Formula	Space group	System	Method	Result
ReAlMn₂O₆	P2₁/c	-	r²SCAN	largest site-resolved magnetic moment 4.06 μ_B; magnetic polarization J 0.00 T; ferromagnetic stabilization energy relative to the lowest competing magnetic order -72.3 meV per magnetic atom
BiAgCs₂I₆	Fm3̄m	-	r²SCAN	ΔH_f -1.01 eV atom⁻¹
PbBa₃N	Pm3̄m	ISPIN = 1	PBE	cell volume per atom 34.7 A^3/atom
Mg₂YbGd₂	I4/mmm	-	PBE	ΔH_f -0.06 eV atom⁻¹